Simulation summary

Calculations on NaLiCu2O4 [P-1] with DFT (PBE) yield a mean bond length at the Li site for 6-fold coordination of 2.276 Å. Calculations on Na3LiAgCl3Br2 [Imm2] with DFT (PBEsol) yield a mean bond length at the Li site for 6-fold coordination of 2.756 Å.